DFT results

Crystal, Symmetry, System, Theory, Remark, Result, lab value
Ba2KSbO, "P4/mmm, #123", -, DFT (PBEsol), -, lowest optical phonon at the zone centre (negative if imaginary) 33.64 cm⁻¹, -
Zn3Ca2Se4Te, "R3m, #160", -, DFT (r2SCAN), -, electron effective mass 0.17 m_e, -
NiAs-type MgSe, -, +0.75% biaxial strain in the (0001) plane, DFT (r2SCAN), -, lowest optical phonon at the zone centre (negative if imaginary) 124.5 cm⁻¹; mean lattice thermal conductivity at 300 K 4.447 W/(m K); lattice thermal conductivity across the c axis at 300 K 3.894 W/(m K); lattice thermal conductivity along the c axis at 300 K 5.554 W/(m K); mean lattice thermal conductivity at 300 K with a single isotope of each element 4.583 W/(m K), -
TaNi5, P-62m, on the lattice of VNi5, HISS, -, calculated band gap 0.0 eV, -
AgZn2BO4, I-42m, -, DFT (PBEsol), -, lowest optical phonon at the zone centre (negative if imaginary) 74.91 cm⁻¹, -
NaBrF2, "P63/mmc, #194", -, hybrid DFT (HSE06), -, calculated smallest direct gap 3.178 eV, -
TaMn4Ru, F-43m, +2% biaxial strain in the (111) plane, DFT (PBEsol), without LO-TO splitting, highest zone-center phonon 293 cm-1, -
MoSrO4, "P21/m, #11", -, HSE06+BSE, -, binding energy of the lowest direct exciton 2.367 eV; energy of the lowest bright exciton 3.903 eV; refractive index at 589 nm with excitons 1.943, MoSrO4 (I41/a): refractive index 1.91 (at 589 nm)